Formula	Case	Functional	Largest atomic spin magnetic moment [μ_B]
CdI2-type CoBr₂	two-dimensional crystal, 1 layer	rVV10	2.495